Computed values

With r²SCAN, we obtain for β-Nb2N a density of 8.21 g/cc, a ΔE vs. competing phases of -149 meV per atom, an energy of cohesion of 6.94 eV/atom and a density of states at the Fermi energy of 0.37 per eV per atom. In experiments on Nb2N (phase not stated), the density is 8.08 g/cm³. Calculations on Ba4Bi2O9 (P63/mmc) with r²SCAN yield a density of 6.52 g/cc, a ΔE vs. competing phases of 48 meV per atom and an energy of cohesion of 4.66 eV/atom. With r2SCAN+rVV10, we obtain for BiInTe (Pnma) a density of 7.23 g/cc, a ΔE vs. competing phases of -13 meV per atom and an energy of cohesion of 2.87 eV/atom. With r2SCAN+rVV10, we obtain for LiBrO4 (No. 82) a density of 2.66 g/cc, a ΔE vs. competing phases of 271 meV per atom and an energy of cohesion of 2.77 eV/atom. Calculations on CeZrF7 (No. 4) with r2SCAN+rVV10 yield a density of 4.04 g/cc, a ΔE vs. competing phases of 63 meV per atom and an energy of cohesion of 6.02 eV/atom. Calculations on Ni4GeB (No. 15) with r²SCAN yield a density of 8.56 g/cc, a ΔE vs. competing phases of 45 meV per atom, an energy of cohesion of 5.00 eV/atom and a density of states at the Fermi energy of 0.53 per eV per atom. With r²SCAN, we obtain for ordered MgSn0.5Ge0.5P2 (No. 82) a density of 3.21 g/cc, a ΔE vs. competing phases of 7 meV per atom and an energy of cohesion of 3.42 eV/atom. Calculations on TiSnSb (Fddd) with r²SCAN yield a density of 7.31 g/cc, an energy of cohesion of 3.83 eV/atom and a density of states at the Fermi energy of 0.52 per eV per atom. With r²SCAN, we obtain for B2 CoSi a density of 6.85 g/cc, an energy of cohesion of 5.02 eV/atom and a density of states at the Fermi energy of 0.287 per eV per atom. In experiments on CoSi (B20, P213), the density is 6.5 g/cm³. With r2SCAN+U, we obtain for Na2MoF6 (P-31m) a density of 3.52 g/cc and a ΔE vs. competing phases of 11 meV per atom. With r²SCAN, we obtain for TiPdAu2 (No. 59) a density of 14.10 g/cc, a ΔE vs. competing phases of -4 meV per atom, an energy of cohesion of 4.39 eV/atom and a density of states at the Fermi energy of 0.37 per eV per atom. With r²SCAN, we obtain for GaOF (P41212) a density of 5.20 g/cc, a ΔE vs. competing phases of 14 meV per atom and an energy of cohesion of 4.62 eV/atom. Calculations on V3Ga2N (No. 213) with r²SCAN yield a density of 7.22 g/cc, a ΔE vs. competing phases of 5 meV per atom, an energy of cohesion of 4.77 eV/atom and a density of states at the Fermi energy of 0.45 per eV per atom. As measured, V3Ga2N (P4132) has a density of 7.01 g/cm³ (cubic, calculated from X-ray cell). Calculations on Sc5Bi3 (Pnma) with r²SCAN yield a density of 7.16 g/cc, a ΔE vs. competing phases of -3 meV per atom, an energy of cohesion of 4.08 eV/atom and a density of states at the Fermi energy of 0.73 per eV per atom. With r2SCAN+rVV10, we obtain for Sc2GeTe4 (No. 166) a density of 5.49 g/cc, a ΔE vs. competing phases of 76 meV per atom and an energy of cohesion of 4.19 eV/atom. With r2SCAN+U, we obtain for Ni2Mo3O8 (No. 186) a density of 6.23 g/cc and a ΔE vs. competing phases of 127 meV per atom.